DFT results

[r2SCAN] amorphous InGaZnO₄ (a-InGaZnO₄), In atom (bonded to 5 O; 3.93 Å from the defect) at interstitial H (charge -1; as H on metal; nearest metals Zn at 1.6 Å, Zn at 1.8 Å, In at 2.7 Å, In at 2.7 Å and Zn at 3.2 Å) (remark: not checked against measurements; a learned potential made the glass; usually not the lowest form at this charge; includes a lasting rearrangement of the glass; without the cell's charged background, about 0.2 eV higher per unit of positive charge; with the core hole its sign may differ): initial-state ΔBE(In 1s) vs. the In mean in the defect-free film = -0.28 eV, defect-induced initial-state shift in the In 1s binding energy of the same atom = -0.09 eV